- free-standing graphene sheet with one F atom on it and a V$_6$ pore (one missing hexagon) whose 6 edge atoms are replaced by N, at the transition state for passing through: r2SCAN+rVV10 E$_{def}$(sheet) 0.01 eV, total magnetic moment 1 Bohr magnetons
- otherwise clean Ge (001)-2×1 surface with −1.5% in-plane lattice strain, reaction SiH3* → SiH2* + H* (decomposition of an adsorbed fragment; the group's H moves to a surface Ge atom that is two bonds from its site, and its Si atom bonds to a surface Ge atom that is two bonds from its site) at the two atoms of one dimer (Ge-SiH3 and Ge-H), 2.48 nm² cell: r2SCAN+rVV10 (remark: not checked against measurements; a state with two lone dangling bonds may have a lower, spin-polarized form) reaction energy (negative = exothermic) 0.06 eV
- tetragonal MgZnSe$_2$ (#115), Cr on the Mg site ($\mathrm{Cr_{Mg}}$), an ordered alloy: DD-RSH-CAM (remark: less sure for a partly filled d or f shell; this method missed its lab check) donor level (1+/0) above E$_v$ 0.65 eV, donor ionization energy (1+/0) 3.10 eV, acceptor ionization energy (0/1−) 3.34 eV, acceptor level (0/1−) below E$_c$ 0.41 eV
- silicon vacancy close to the Si(001)/Al$_2$O$_3$ interface, 3.0 Å into the Si from interface 2, the lower (001) face of Si against Al2O3, at a site bonded to 4 Si: HSE (remark: one site in one model; a broken-symmetry spin state) net spin magnetic moment in charge state 0 0.00 Bohr magnetons, minimum silicon–silicon separation across the vacancy in the 0 charge state 2.73 Å, largest atomic Hirshfeld spin population, on Si, charge state 0 -0.50 Bohr magnetons
- initially clean W(110) surface with Cl at a coverage of 3.5 × 10¹⁴ cm⁻², recoil ejection of WCl from the surface, kick along the outward normal to the group WCl as a whole with ligands that it shared with its neighbours, which has 10 W-W and 2 Cl-W bonds to the surface and whose W lies 1.91 Å below the highest atom, 0.85 nm² cell at 0 K, one trajectory after a recoil of 12.74 eV: r2SCAN molecular dynamics WCl center-of-mass kinetic energy along the surface normal at 159.84 fs 1.72 eV, WCl center-of-mass kinetic energy along the surface normal at 208.24 fs 1.07 eV, WCl center-of-mass kinetic energy along the surface normal at 261.83 fs 0.81 eV
- zinc-blende ZnS (F-43m), P on S's site, net spin 1 μB at charge +2 and 0 μB at charge +1: HSE (remark: one charge is never the lowest (negative U)) double donor level (2+/1+) above E$_v$ 0.04 eV, double donor level (2+/1+) below E$_c$ 3.33 eV
- diamond cubic Si, defect pair of a substitutional Ga impurity and a substitutional Pt impurity ($\mathrm{Ga_{Si}}$–$\mathrm{Pt_{Si}}$), charge 0, spin 1/2, about Cs symmetry, nucleus: Si with 1 Pt at 2.33 Å and 3 Si at 2.35 to 2.39 Å, 2.33 Å from the atom with the most spin, mean of 2 alike: PBEsol on HSE06 geometries (remark: the isotropic part lacks core polarization) ²⁹Si isotropic hyperfine coupling constant -17.1 MHz, axial component b of the ²⁹Si hyperfine tensor (A∥ = a + 2b) -5.15 MHz
- F-covered monoclinic ZrO$_2$($\bar{1}$11), 18.0 F atoms/nm², reaction Zr(OCH3)2* + 2 F* → Zr vacancy + ZrF2(OCH3)2(g) at a top Zr atom (originally bonded to 6 F; already out on the surface, 6.4 Å from its lattice site), in a rebuilt form of the surface, 1.33 nm² cell: rev-vdW-DF2//r2SCAN+rVV10 (remark: not checked against measurements; includes a rearrangement of the surface; the surface has many rebuilt forms, and lower ones may exist; the surface is metastable, as it has a lower form) desorption energy (E$_{des}$) of the etch product 2.34 eV
- decomposition of adsorbed CCHCHC(O)CCHCHC to adsorbed CCHCHCCO and adsorbed CHCHC on the Pt(111) surface: r2SCAN+rVV10//rev-vdW-DF2 (remark: the same calculation in rev-vdW-DF2 missed its lab check) E$_{TS}$ − E$_{IS}$, with the adsorbed reactant as initial state 1.37 eV
- La interstitial in a-TiSi, relaxed from the largest voids, mean over sites: r²SCAN (remark: a learned potential made the glass) QTAIM charge of La at the saddle point of the hop with the smallest migration barrier 1.02 e, QTAIM atomic volume of La at the saddle point of the hop with the smallest migration barrier 21.5 Å3, μ(La) at the saddle point, lowest-barrier hop 0 Bohr magnetons, nearest-neighbour distance of La at the saddle point of the lowest-barrier hop 2.75 Å
- an extra N atom in amorphous Ru70Ta30, in one cell, at the highest saddle of the easiest endless path, with nearby atoms Ru 1.99, Ru 2.07, Ru 2.07, Ta 2.09, Ta 2.09, Ta 2.66 Å away, without zero-point energy: PBEsol on rescaled r2SCAN geometries (remark: not checked against measurements; for H in metallic glasses such barriers are mostly above the measured ones; a learned potential made the glass) per-atom permeation barrier relative to gaseous N$_2$ -0.04 eV, activation barrier for diffusion 1.64 eV
- Ti-doped 4H-SiC (P6₃mc, 1.3×10²¹ cm⁻³, 2.78% of Si sites substituted), periodic array of neutral dopants, site beside 4 C (quasi-cubic), at the undoped r2SCAN lattice, site symmetry 3m, no spin-orbit coupling: HSE06 on r2SCAN geometries (remark: not checked against measurements; another form is close in energy, and other methods may prefer it) mean energy of the lowest Ti d resonance in the conduction band relative to the VBM 3.17 eV, bottom edge of the lowest conduction-band Ti d level, measured from the VBM 3.17 eV, top of the lowest Ti d level in the conduction band above the valence band edge 3.17 eV, filling of the lowest Ti d level in the conduction band 0.0 %, fraction on Ti of the lowest Ti d level in the conduction band 34 %
- gaseous Mg(NH2)(OiPr), name: amido(isopropoxo)magnesium: binary-encounter-Bethe (BEB) theory on G0W0 levels//ωB97X-D3(BJ) (remark: not checked against measurements) electron-impact TICS at 70 eV 16.6 Å², electron-impact TICS at 100 eV 16.1 Å², electron-impact TICS at 200 eV 12.8 Å², electron-impact TICS at 500 eV 7.47 Å², electron-impact TICS at 1000 eV 4.52 Å²
- alpha-Al$_2$O$_3$, defect pair of C on the Al site and Hf on the Al site ($\mathrm{C_{Al}}$–$\mathrm{Hf_{Al}}$), charge +1, spin 1/2, about C3 symmetry: PBEsol on HSE06 geometries (remark: this charge is never the stable one) sum of Al atomic spin populations 0.05 electrons, sum of C atomic spin populations 0.63 electrons, sum of Hf atomic spin populations 0.01 electrons, sum of O atomic spin populations 0.31 electrons
- hexagonal Ti$_2$AlN (#194), migration of the C interstitial, at rest C takes a site of N and pushes that atom out, in the fastest direction, within the (001) plane: r2SCAN+rVV10 + harmonic transition-state theory on rescaled r2SCAN geometries and vibrations (remark: not checked against measurements; the lowest interstitial has a host atom off its site, which may take a high barrier to reach; in the undisturbed crystal it would dissolve less, bind to vacancies more strongly and perhaps move faster; reaching this path from the most stable site may cost more) log10 of the diffusion coefficient in m²/s at 100 °C -31.2, log10 of the diffusion coefficient in m²/s at 400 °C -20.2, log10 of the diffusion coefficient in m²/s at 800 °C -15.1, Arrhenius activation energy E$_a$ of diffusion at 400 °C 1.82 eV, log10 D$_0$ (D$_0$ in m²/s, T = 400 °C) -6.6
- thermal ALD of molybdenum films on Mo(111) from MoO$_2$Br$_2$, with NH$_3$ as the second reactant, doses: 10 Pa for 2 s then 100 Pa for 10 s, with 5 s purges: a mean-field microkinetic model on rev-vdW-DF2 (worse than guessing on published processes) (remark: this model missed its lab check; a real surface may go on oxidising; saturation is unsure, as dense layers rebuild the surface; no growth of Mo, with solid MoN favoured; that may be false, as this functional puts deposition too far uphill) net Mo loading per cycle at T = 100 °C 0.00 atoms/nm², net Mo loading per cycle at T = 200 °C 0.00 atoms/nm²